[r2SCAN+U] V₃F₁₀ in C2/m, No. 12: total magnetic moment per atom = 0.4 μ_B/atom
[r2SCAN meta-GGA] NaPd₂Te₃ in P3̄m1, No. 164: total magnetic moment per atom = 0.0 μ_B/atom
[r2SCAN+U] MnFeF₆ in C2/m, No. 12: total magnetic moment per atom = 0.5 μ_B/atom
[r2SCAN meta-GGA] RbCdAs in P6̄m2, No. 187: total magnetic moment per atom = 0.0 μ_B/atom